Crystal  Symmetry  measured  Method  Magnetization M [μB/atom]
Fe<sub>2</sub>Hf<sub>5</sub>O<sub>13</sub> (iron hafnium oxide)  P2/m, #10  -  PBE  0.00
LiYbSb (lithium ytterbium antimonide)  P-62m, #189  -  r2SCAN  0.00
B20 FeGe  P213  saturation moment per atom 0.5 μB (B20, bulk, field-saturated helimagnet)  r2SCAN  0.00
BaRe(PO<sub>4</sub>)<sub>2</sub>  C2/m, #12  -  r2SCAN  0.00